First-principles data

zeta′-SnAu$_{5}$, Ta-for-Au substitution (next to 10 Au and 2 Sn), 1/20 substitution
functional: vdW-DF-cx
remark: doubtful: it includes the strain energy of another functional's geometry
substitutional energy: 0.57 eV